Calculated properties

r2SCAN predicts that the v_N-Hf_Al associate in wurtzite AlN (net spin 2 μB at charge 0 and 1 μB at charge -1) (remark: such values missed their lab check) has a relaxation energy (charge 0, from the geometry of charge -1) of 0.68 eV, a Huang Rhys factor (charge 0, from the geometry of charge -1) of 11, an effective phonon energy (charge 0, along the 0/-1 configuration coordinate) of 51 meV, a relaxation energy (charge -1, from the geometry of charge 0) of 0.67 eV, a Huang Rhys factor (charge -1, from the geometry of charge 0) of 11 and an effective phonon energy (charge -1, along the 0/-1 configuration coordinate) of 51 meV. harmonic transition-state theory on rev-vdW-DF2 predicts that the surface reaction H2O_ads → OH_ads + H_ads on Rh(211) with 2.8 × 10¹⁴ cm⁻² of preadsorbed CH2CHCH2 (1.07 nm² cell) (remark: this method missed its lab check on clean surfaces' barriers) has a log10 of the forward rate constant in s⁻¹ (200 °C) of 6.5, a log10 of the forward rate constant in s⁻¹ (300 °C) of 7.5, a log10 of the forward rate constant in s⁻¹ (400 °C) of 8.3 and a log10 of the backward rate constant in s⁻¹ (300 °C, per site at unit coverages) of 5.5. B2GP-PLYP-D3(BJ)//ωB97X-D3(BJ) predicts that the gas-phase ion-pair formation e⁻ + In(OH)(Me-amd)2 → In(OH)(Me-amd)⁺ + Me-amd⁻ + e⁻ (Me-amd: N,N'-dimethylacetamidinato) (remark: not checked against measurements) has a thermochemical threshold energy at 0 K of 7.78 eV. HSE06 predicts that the O_i-N_Ge associate in diamond-cubic Ge (Fd-3m) (at the measured lattice, charge -1, C1 symmetry, local vibrational mode: the 3rd highest of 4) has a harmonic wavenumber (64-site cell, one k-point) of 598 cm-1. rev-vdW-DF2 predicts that interstitial N in the subsurface of Si-terminated tetragonal WSi2(112) (the most weakly bound atom of an adsorbed layer of 9.7 N atoms/nm² (8 per cell), with the others left on the surface, most stable site up to 2.15 Å deep) (remark: this method missed its lab check on pure metals; the layer reconstructs the surface, and other reconstructions may be lower; reference state: metastable, as a structure with one of the layer's atoms under the surface lies lower) has an energy relative to N on the surface of 0.22 eV. rev-vdW-DF2 gives the reaction MoCl5(g) + 3/2 Si3H8(g) → MoSi2(s) + 5/2 SiCl2(g) + 6 H2(g) (remark: this method missed its lab check, putting depositions too far uphill) an electronic reaction energy of -1.88 eV, a reaction free energy with each gas at 1 bar (200 °C) of -5.42 eV, a reaction free energy with each gas at 1 bar (300 °C) of -6.07 eV and a reaction free energy with each gas at 1 bar (400 °C) of -6.74 eV. r2SCAN gives a Zn atom (bonded to 4 O and 1 H; to 4 O without the defect; 1.75 Å from the defect) at an O vacancy with one H 4.2 Å away (charge -1; as H on metal; the missing O was bonded to 1 Ga and 3 Zn; the metals nearest to the vacant site are Zn at 1.4 Å, Zn at 1.4 Å, Zn at 1.6 Å, Zn at 3.4 Å and Zn at 3.4 Å) in amorphous phase of In-Ga-Zn-O with 1:3:6 cation stoichiometry (remark: not checked against measurements; a learned potential made the glass; metals trap two of the electrons, and in HSE06 such forms are almost never as stable as charge +1; without the cell's charged background, about 0.2 eV higher per unit of positive charge; with the core hole its sign may differ) an initial-state Zn 1s binding-energy shift (relative to its element's mean in the defect-free film) of -0.41 eV and an initial-state Zn 1s binding-energy shift (relative to the same atom without the defect) of -0.19 eV. BEEF-vdW on rev-vdW-DF2 geometries gives an ordered monolayer of the thiol C6H5F9S (R-SH → RS* + ½ H2, R = 1H,1H,2H,2H-perfluorohexyl) on clean NiAl(110) surface (2.89 molecules per nm², 1 per cell) (remark: not checked against measurements) a reaction energy per molecule (from the uncoated surface and the gas, negative if favourable) of -1.27 eV and a work function of the uncoated surface of 4.91 eV. PBEsol on HSE06 geometries predicts that Ru on Al's site in alpha-Al2O3 (R-3c) (charge 0, spin 1/2, about C3 symmetry, nucleus: Al with 6 O at 1.85 to 1.97 Å, 2.81 Å from the atom with the most spin, mean of 3 alike) has a quadrupole coupling eQVzz/h of ²⁷Al of -1.59 MHz and a net spin on the atom (in its Voronoi cell) of 0.002 electrons. r2SCAN gives the Ag_Si defect in 3C-SiC (F-43m) (net spin 2 μB at charge -1 and 1 μB at charge -2) (remark: the spin is unsure; one charge would lose its carrier to a band) a mass-weighted displacement ΔQ between the charge states (-1/-2) of 0.64 amu^½ Å and a largest displacement of an atom between the charge states (-1/-2) of 0.04 Å. r²SCAN on HSE06 geometries gives the Mg_Si-C_Si associate in beta-Si3N4 (charge -1, spin 1/2, about C1 symmetry, nucleus: Si with 4 N at 1.68 to 1.75 Å, 3.24 Å from the atom with the most spin) a net spin on the atom (in its Voronoi cell) of 0.004 electrons. PBEsol on r²SCAN+rVV10 geometries gives a free-standing (110) film of 10 cation layers cut from zinc blende (F-43m) ZnO (indexed on a 4.5 × 4.5 × 4.5 Å cell, 2×2 cell, with 3 HF taken up on each face per 58 Å² cell) (remark: not checked against measurements; sensitive to the arrangement of H) a magnitude of the difference between its faces' vacuum levels of 0.00 eV. r²SCAN+rVV10 gives the etch step (*O)2Si(OH)2 + H2O(g) + H2O(g) → (*O)Si(OH)3 + *OH + H2O(g) (H2O breaking the Si-O back bond, with a second H2O as the proton's relay; once the site has reacted with 1 H2O) on low-cristobalite SiO2(101) with 4.9 NH2 per square nanometre (1.63 nm² cell) (remark: the surface is metastable, as it has a lower form) a lower bound on the transition state's imaginary frequency of 423 cm-1. LAK on r²SCAN geometries gives an In atom (neighbours O at 2.03, 2.03, 2.13, 2.14 and 2.63 Å; nearest metal In at 3.36 Å; 5.6 Å from the defect) at an O vacancy holding one H (charge 0; as H on metal; the missing O was bonded to 2 Ga and 1 Zn; nearest metals Ga at 1.8 Å, Ga at 1.8 Å, In at 3.0 Å, Zn at 3.1 Å and Zn at 4.0 Å) in low-density amorphous structure of InGaZnO4 at 5.24 grams per cubic centimetre (remark: a learned potential made the glass; this form is never the stable one in HSE06) a net s spin on the atom (in its PAW sphere) of 0.001 electrons, a net p spin on the atom (in its PAW sphere) of -0.001 electrons and a net d spin on the atom (in its PAW sphere) of 0.001 electrons. optB88-vdW on rev-vdW-DF2 geometries gives an ordered monolayer of the amine C10H6F17N (R-NH2 → RNH2*, R = 1H,1H,2H,2H-perfluorodecyl) on bare Pt(111) (3.75 molecules per nm², 1 per cell) (remark: not checked against measurements) a reaction energy per molecule (from the uncoated surface and the gas, negative if favourable) of -2.24 eV. r2SCAN gives mode I cleavage on (111) in FeAl (Pm-3m) (cut between atomic planes 0.82 Å apart, with Fe outermost on one side and Al on the other) (remark: a lower, probably false magnetic state was set aside) a rigid separation energy (at a rigid opening of 1.05 Å) of 3.386 J/m², a rigid separation energy (at a rigid opening of 1.4 Å) of 4.434 J/m², a rigid separation energy (at a rigid opening of 1.9 Å) of 5.462 J/m², a rigid separation energy (at a rigid opening of 2.6 Å) of 6.270 J/m², a rigid separation energy (at a rigid opening of 3.6 Å) of 6.718 J/m² and a rigid separation energy (rigidly separated, far apart) of 6.874 J/m². LAK on r²SCAN geometries gives an O atom (bonded to 1 Ga and 2 Zn; to 1 In, 1 Ga and 2 Zn without the defect; 3.10 Å from the defect) at two interstitial H from a split H2 (charge 0; as one H on metal and a hydroxyl; the metals nearest to either H are Zn at 1.6 Å, Zn at 2.5 Å, In at 2.6 Å, In at 2.6 Å and In at 2.8 Å) in amorphous phase of In-Ga-Zn-O with 1:1:2 cation stoichiometry (remark: such values missed their lab check; a learned potential made the glass) a quadrupole coupling C_Q of ¹⁷O of 2.51 MHz. rev-vdW-DF2 gives the band of the Si-H stretch of SiH bonded to three Si (6 modes per cell) at the reacting site before the step Si-H* + Ru(EtCp)(dmpd) → Si-Ru(EtCp)* + Hdmpd (dmpd = 2,4-dimethylpentadienyl) on H-saturated Si(100)-2×1 (two H per dimer, one on each Si) (1.2 nm² cell) a mean length of the stretching bonds of 1.505 Å. r²SCAN with semicore states predicts that a Ga atom (bonded to 5 O at 1.85 to 2.02 Å) in amorphous Ga-Zn oxide (Ga:Zn = 5:1) (defect-free, quenched sample 4) (remark: such values missed their lab check; a learned potential made the glass; the sign means little, as η is near 1) has a quadrupole coupling C_Q of ⁷¹Ga of 12.3 MHz. r²SCAN on HSE06 geometries predicts that Tc on Ga's site in alpha-GaN (charge +1, spin 1/2, about Cs symmetry, nucleus: Tc with 4 N at 1.92 to 2.01 Å, part of the defect and with the most spin) has a net spin on the atom (in its Voronoi cell) of 0.758 electrons. LAK on r²SCAN geometries predicts that a Ga atom (bonded to 4 O; 3.87 Å from the defect) at interstitial H (charge +1; as a hydroxyl; nearest metals Ga at 2.3 Å, Ga at 2.6 Å, Ga at 2.7 Å, Ga at 2.7 Å and Ga at 2.9 Å) in amorphous Ga2O3 (a-Ga2O3) (remark: such values missed their lab check; a learned potential made the glass) has a quadrupole coupling C_Q of ⁷¹Ga of -20.2 MHz. G0W0@ωB97X-D3(BJ)//ωB97X-D3(BJ) gives gaseous In(hmds) (name: (bis(trimethylsilyl)amido)indium) (remark: not checked against measurements) a binding energy of occupied level 2 (counted from the highest, with levels of like energy grouped) of 8.6 eV, a binding energy of occupied level 3 (counted from the highest, with levels of like energy grouped) of 10.5 eV, a binding energy of occupied level 4 (counted from the highest, with levels of like energy grouped) of 10.6 eV, a binding energy of occupied level 5 (counted from the highest, with levels of like energy grouped) of 11.2 eV, a binding energy of occupied level 6 (counted from the highest, with levels of like energy grouped) of 11.5 eV and a binding energy of occupied level 7 (counted from the highest, with levels of like energy grouped) of 12.3 eV. PBE0-D3(BJ) on r²SCAN+rVV10 geometries predicts that the reaction Si-O + CH3OH → Si-OCH3 + H-O of one molecule with one Si-O bond in OSG network (SiCOH) of composition Si32C16O48H32 whose bridging units are 25% CH2 (at one 1.64 Å bond picked for a low product, with the attacked Si bonded to 3 O and 1 C, and the leaving O to 2 Si at an angle of 135° to the bond) (remark: the same calculation in r2SCAN+rVV10 missed its lab check on reaction energies; the glass is a bond-switching model) has a reaction energy (from the free gas and the empty glass, negative if favourable) of -0.20 eV. one-shot HSE06 on r²SCAN+rVV10 orbitals and geometries predicts that a free-standing (001) slab of polar orthorhombic (Pca21) Hf0.5Zr0.5O2 with 6 cation layers (polar axis c, Hf and Zr in alternate planes, 1×2 cell, with 2 × (OH⁻ added on the positive face and H⁺ added on the negative face), doped with 2 Sc for Hf and 1 O vacancy per 53 Å² cell, dopants in the middle layers) (remark: not checked against measurements; includes a rearrangement of a face) has a solution energy (taking up bixbyite Sc2O3 and giving off monoclinic HfO2) of 0.100 eV per Sc. LC-ωPBE-D3(BJ)/SMD//B3LYP-D4 gives F⁻ etching of the B–N bond of B(NH2)2–NHB(NH2)2 in water, a cluster representation of boron nitride (3 further explicit waters, etchant at 1 mol/L, associative path) (remark: this method missed its lab check) a Gibbs energy barrier at 25 °C (largest rise from the reactants or any minimum reached first) of 127.2 kJ/mol and a log10 of the Eyring rate per bond in s⁻¹ (25 °C, 1 mol/L of etchant) of -9.5. r²SCAN+rVV10//rev-vdW-DF2 predicts that the reaction Ni(tmeda)(CH3)Cl* → Ni(tmeda)Cl* + CH3* on Al-terminated Ni2Al3(10-11) (tmeda: tetramethylethylenediamine) (remark: this method puts whole depositions too far uphill; a bond is so stretched that an adsorbate may be little more than its pieces) has a reaction energy (each species adsorbed separately) of -0.84 eV. r²SCAN+rVV10 predicts that the AbC AbC-stacked PtSSe/PtSe2 heterobilayer with PtSSe on top, ordered S-Pt-Se from the bottom (sites lettered from the bottom, anions in capitals, strained to a common lattice) (remark: not checked against measurements) has an interlayer spacing between the facing atomic planes of 2.704 Å, an electrostatic potential step (vacuum above minus below) of 477.1 mV, an interlayer shear mode of rigid layers of 22.9 cm-1, an interlayer breathing mode of rigid layers of 23.3 cm-1 and an electron transfer from the lower layer to the upper of 8.51 ×10¹² cm⁻². LDA on r²SCAN+rVV10 geometries gives an unsupported 6-cation-layer ZrO2 (101) slab cleaved from the tetragonal P42/nmc phase (indexed on a 3.6 × 3.6 × 5.2 Å cell, bare, doped with 2 Ga for Zr and 1 O vacancy per 45 Å² cell, dopants in the second cation layer) (remark: not checked against measurements) a solution energy (taking up β-Ga2O3 and giving off monoclinic ZrO2) of 0.624 eV per Ga and a change on doping in the vacuum-level step (face near the dopants minus far face) of -0.20 eV. HSE06+D3(BJ) predicts that an O vacancy near the interface of amorphous Al2O3 on monolayer MoS2 (3.7 Å into the amorphous Al2O3 from interface 1, at a site bonded to 3 Al) (remark: one site in one model) has a net spin moment (charge state 0) of 0.00 μB and a shortest distance across the vacancy, Al-Al (charge state 0) of 2.68 Å. rev-vdW-DF2 gives substitutional Ni on the W site with an adjacent H adatom in freestanding single-layer 2H-WS2 (remark: such values missed their lab check) a transition level above valence band (-1/-2) of 2.49 eV, a transition level below conduction band (-1/-2) of -0.62 eV and a transition level relative to the vacuum level (-1/-2) of -3.44 eV. r²SCAN+rVV10 gives the ligand transfer O* + BF3 → O-BF2* + F*, which hands F to a top Zr atom (originally bonded to 6 O) on bare monoclinic ZrO2(-111) (1.33 nm² cell) (remark: the ligand ends on another atom) a F-Zr distance in the product between the atoms that were meant to bond of 3.83 Å and a length of the new B-O bond in the product of 1.33 Å. PW6B95-D3(BJ)//ωB97X-D3(BJ) gives the gas-phase ligand-exchange reaction WBr5 + SiH2I2 → WBr4I + SiH2BrI (remark: not checked against measurements; strong spin-orbit coupling is left out) an activation enthalpy at 298 K (from separated reactants, doublet path) of 38.5 kJ/mol.